thermal atomic layer deposition of iridium on Ir(111) from alternating pulses of IrCl(CO)3 and AlH3(N(CH3)3) (doses: 10 Pa for 2 s then 100 Pa for 10 s, with 5 s purges) was studied in a mean-field microkinetic model on optB88-vdW//rev-vdW-DF2 (worse than guessing on published processes) (remark: this model missed its lab check; the model has no sink for the precursor's carbon, so any that stays limits growth; unlimited, CVD-like growth from an endless supply of gas, off the film's composition, with solid C favoured; the co-reactant alone keeps depositing its own metal), where its net per-cycle Ir growth at 300 °C equals 96 atoms/nm² and its net per-cycle Ir growth at 400 °C equals 540 atoms/nm². Within a mean-field microkinetic model on rev-vdW-DF2 (worse than guessing on published processes), thermal ALD of IrSi on Si-terminated IrSi(011) (axes b < a < c) from Ir(CH2CHCH2)3, then SiH4 (doses: 10 Pa for 2 s then 100 Pa for 10 s, with 5 s purges) (remark: this model missed its lab check; growth from the precursor alone may be false; the model has no sink for the precursor's carbon, so any that stays limits growth; no growth of IrSi, with solid SiC favoured; that may be false, as this functional puts deposition too far uphill) is found to have a net per-cycle Ir growth at 100 °C of 0.00 atoms/nm² and a net per-cycle Si growth at 100 °C of 0.00 atoms/nm².